First-principles data

compound & system & theory & remark & energy barrier per unit area for interlayer sliding [meV Å⁻²] & peak shear stress between the layers [MPa] & 2D elastic stiffness constant C11 of the monolayer [N/m] & 2D elastic stiffness constant C12 of the monolayer [N/m] \\
\hline
bilayer of MoSiGeN4 (N-Si-N-Mo-N-Ge-N from the bottom) on MoSiGeN4 (N-Ge-N-Mo-N-Si-N from the bottom) sliding from AbBcBbA BcCaCcB to AbBcBbA CaAbAaC stacking & site order: bottom to top, uppercase = anion & r2SCAN+rVV10 & not checked against measurements & 1.912 & 562 & 524.8 & 157.8 \\